Computed values

## Ba6PN2F3 in C2/m, No. 12
r²SCAN+rVV10 results
splitting of the top two valence bands: 0.02 eV

## C2N3S3 in P21/c
r²SCAN+rVV10 shifted to the HSE06 gap results
direct absorption onset at α = 10 μm⁻¹: 1.69 eV
ideal solar cell efficiency η (thickness L = 0.5 μm, direct absorption): 23.3 %

## ZnCN3H6I3 in P1, No. 1
r²SCAN+rVV10 results
calculated band gap Eg: 3.1 eV

## Pd2PtAu in R3m, No. 160
DFT-r2SCAN results
average QTAIM charge of Pd: 0.07 e
average QTAIM charge of Pt: -0.10 e
average QTAIM charge of Au: -0.05 e

## K5AuF8 in I-4, No. 82
r²SCAN + SOC results
valence-band spin-splitting energy: 27 meV
SOC-induced conduction-band spin splitting: 0.00 meV

## Y7Pt2Se2 in Imm2
DFT-r2SCAN results
R at λ = 450 nm: 34 %
R at λ = 550 nm: 43 %
R at λ = 633 nm: 48 %
R at λ = 650 nm: 48 %

## ZrPdIn2 in Cmcm
DFT-r2SCAN results
mean Bader atomic volume of zirconium: 17.4 Å³
mean Bader atomic volume of palladium: 21.5 Å³
mean Bader atomic volume of indium: 21.2 Å³

## ZnMnTi(PO4)3 in Cc, No. 9
r²SCAN+U shifted to the HSE06 gap results
direct absorption onset at α = 1 μm⁻¹: 2.87 eV
calculated absorption onset relative to the band gap: 0.07 eV
direct absorption onset at α = 10 μm⁻¹: 3.24 eV
α at 589 nm (direct transitions only): 0.00 per μm
ideal solar cell efficiency η (thickness L = 0.5 μm, direct absorption): 5.5 %

## Sr2Rh3PtSb4 in P-4m2, No. 115
DFT-r2SCAN results
abs. cross section per particle volume (small sphere in water, 400–700 nm): 29 μm²/μm³
abs. cross section per particle volume (small sphere in water, 700–1350 nm): 7.3 μm²/μm³

## VPd12Te3 in P4/mmm, No. 123
DFT-r2SCAN results
V 3d PDOS per atom integrated over occupied states: 3.6
EF-referenced center of mass of the occupied V 3d partial DOS: -1.90 eV
Pd 4d PDOS per atom integrated over occupied states: 9.3
EF-referenced center of mass of the occupied Pd 4d partial DOS: -2.70 eV
Te 5s PDOS per atom integrated over occupied states: 1.8
EF-referenced center of mass of the occupied Te 5s partial DOS: -12.32 eV

## CoMn5O12 in C2/m, No. 12
r²SCAN+U+rVV10 results
net spin moment: 0.9 Bohr magnetons per atom

## Nb2Co2AlBi in I-42d, No. 122
DFT-r2SCAN results
shear modulus: 84.6 GPa
modulus of elasticity: 216 GPa
Poisson's ratio: 0.27
volumetric mass density: 8.75 g cm⁻³
K: 159 GPa
Ranganathan–Ostoja-Starzewski anisotropy index: 0.15

## Ag4ZnF6 in P4/mnc, No. 128
DFT-r2SCAN results
ab-plane hole mass: 5.0 mₑ
effective mass of holes in the c direction: 12 mₑ

## Ca2AlSi2 in Immm, No. 71
DFT-r2SCAN results
color coordinate L*: 75
a*: 0.00
CIE 1976 b* coordinate: 1
chroma (C*ab): 1

## Sr2Ir4GaSi3 in P-4m2, No. 115
DFT-r2SCAN results
Ga quadrupolar coupling constant CQ (absolute value): 7.17 MHz
highest Ga NQR frequency: 3.59 MHz

## LiMg3Zn in Cmcm
DFT-r2SCAN results
electronic DOS at the Fermi energy: 0.23 per eV per atom